- intermediate in the aqueous cleavage of the Si-Br bond of Si(SiH3)3-Br (a cluster model of silicon after a halogen's etch) by HF2⁻, no further explicit waters, etchant at 1 mol/L, associative path; at this point: adduct: B3LYP-D4/C-PCM Si-Br bond distance (bond to the leaving group) 2.866 Å, new Si–F bond length 1.754 Å, angle θ between the newly formed bond and the bond to the leaving group (LG) 180 °
- transition state for the gas-phase protolysis reaction SiBr2F2 + HF → SiBrF3 + HBr, singlet path: ωB97X-D3(BJ) breaking silicon–bromine bond distance 2.48 Å, MBO(Si–Br) for the breaking bond 0.77, breaking hydrogen–fluorine bond distance 1.06 Å, MBO(H–F) for the breaking bond 0.59, forming Si–F bond length 1.86 Å, Mayer bond order of the forming Si-F bond 0.61